DFT results

ZnNpF6·3H2O in C2/c; r2SCAN shifted to the HSE06 gap; onset of direct absorption at 1 per μm: 3.93 eV; calculated onset above band gap: 0.04 eV; onset of direct absorption at 10 per μm: 6.15 eV; direct absorption at 589 nm: 0.00 per μm; efficiency of an ideal solar cell 0.5 μm thick by direct absorption: 0.0 %
Mn3(SeO3)3·H2O in P-1; r2SCAN+U shifted to the HSE06 gap; onset of direct absorption at 1 per μm: 4.10 eV; calculated onset above band gap: 0.10 eV; onset of direct absorption at 10 per μm: 5.22 eV; direct absorption at 589 nm: 0.00 per μm; efficiency of an ideal solar cell 0.5 μm thick by direct absorption: 0.0 %
AgK2I3 in Pnma; r2SCAN+rVV10 shifted to the HSE06 gap; onset of direct absorption at 1 per μm: 3.79 eV; calculated onset above band gap: 0.04 eV; onset of direct absorption at 10 per μm: 4.43 eV; direct absorption at 589 nm: 0.00 per μm; efficiency of an ideal solar cell 0.5 μm thick by direct absorption: 0.3 %
CeIBrF in R3m; r2SCAN+rVV10 shifted to the HSE06 gap; onset of direct absorption at 1 per μm: 3.96 eV; calculated onset above band gap: 0.04 eV; onset of direct absorption at 10 per μm: 5.80 eV; direct absorption at 589 nm: 0.00 per μm; efficiency of an ideal solar cell 0.5 μm thick by direct absorption: 0.0 %
C8H11N5O4 in P-1; r2SCAN+rVV10 shifted to the HSE06 gap; onset of direct absorption at 1 per μm: 4.60 eV; calculated onset above band gap: 0.03 eV; onset of direct absorption at 10 per μm: 4.66 eV; direct absorption at 589 nm: 0.00 per μm; efficiency of an ideal solar cell 0.5 μm thick by direct absorption: 0.0 %
VNa2Cl4 in Cmmm; r2SCAN+U shifted to the HSE06 gap; onset of direct absorption at 1 per μm: 4.74 eV; calculated onset above band gap: 0.28 eV; onset of direct absorption at 10 per μm: 5.88 eV; direct absorption at 589 nm: 0.00 per μm; efficiency of an ideal solar cell 0.5 μm thick by direct absorption: 0.0 %
K2HgCl4·H2O in Pbam; r2SCAN shifted to the HSE06 gap; onset of direct absorption at 1 per μm: 4.31 eV; calculated onset above band gap: 0.36 eV; onset of direct absorption at 10 per μm: 4.78 eV; direct absorption at 589 nm: 0.00 per μm; efficiency of an ideal solar cell 0.5 μm thick by direct absorption: 0.0 %
NiCd2TeO6 in P2_1/c; r2SCAN+U shifted to the HSE06 gap; onset of direct absorption at 1 per μm: 3.90 eV; calculated onset above band gap: 1.04 eV; onset of direct absorption at 10 per μm: 4.43 eV; direct absorption at 589 nm: 0.00 per μm; efficiency of an ideal solar cell 0.5 μm thick by direct absorption: 0.6 %
SrFeSe2O8 in P-1; r2SCAN+U shifted to the HSE06 gap; onset of direct absorption at 1 per μm: 3.78 eV; calculated onset above band gap: 1.06 eV; onset of direct absorption at 10 per μm: 5.65 eV; direct absorption at 589 nm: 0.00 per μm; efficiency of an ideal solar cell 0.5 μm thick by direct absorption: 0.8 %
C30H34P2S2 in P1; r2SCAN+rVV10 shifted to the HSE06 gap; onset of direct absorption at 1 per μm: 2.77 eV; calculated onset above band gap: 0.04 eV; onset of direct absorption at 10 per μm: 2.77 eV; direct absorption at 589 nm: 0.00 per μm; efficiency of an ideal solar cell 0.5 μm thick by direct absorption: 5.1 %
Zr5K4O12 in P-3m1; r2SCAN shifted to the HSE06 gap; onset of direct absorption at 1 per μm: 5.48 eV; calculated onset above band gap: 0.84 eV; onset of direct absorption at 10 per μm: 5.73 eV; direct absorption at 589 nm: 0.00 per μm; efficiency of an ideal solar cell 0.5 μm thick by direct absorption: 0.0 %
C7H8N2O4 in P-1; r2SCAN+rVV10 shifted to the HSE06 gap; onset of direct absorption at 1 per μm: 3.98 eV; calculated onset above band gap: 0.25 eV; onset of direct absorption at 10 per μm: 4.99 eV; direct absorption at 589 nm: 0.00 per μm; efficiency of an ideal solar cell 0.5 μm thick by direct absorption: 0.1 %
Zn2BO4H in P2_1; r2SCAN shifted to the HSE06 gap; onset of direct absorption at 1 per μm: 5.42 eV; calculated onset above band gap: 0.44 eV; onset of direct absorption at 10 per μm: 6.31 eV; direct absorption at 589 nm: 0.00 per μm; efficiency of an ideal solar cell 0.5 μm thick by direct absorption: 0.0 %
PuLi2RbI6 in R3; r2SCAN+rVV10 shifted to the HSE06 gap; onset of direct absorption at 1 per μm: 3.13 eV; calculated onset above band gap: 0.38 eV; onset of direct absorption at 10 per μm: 5.08 eV; direct absorption at 589 nm: 0.00 per μm; efficiency of an ideal solar cell 0.5 μm thick by direct absorption: 2.8 %
VCeNa2F8 in P2/m; r2SCAN+U shifted to the HSE06 gap; onset of direct absorption at 1 per μm: 5.55 eV; calculated onset above band gap: 2.70 eV; onset of direct absorption at 10 per μm: 7.24 eV; direct absorption at 589 nm: 0.00 per μm; efficiency of an ideal solar cell 0.5 μm thick by direct absorption: 0.0 %
SnBaF4 in R-3m; r2SCAN shifted to the HSE06 gap; onset of direct absorption at 1 per μm: 5.12 eV; calculated onset above band gap: 0.24 eV; onset of direct absorption at 10 per μm: 5.21 eV; direct absorption at 589 nm: 0.00 per μm; efficiency of an ideal solar cell 0.5 μm thick by direct absorption: 0.0 %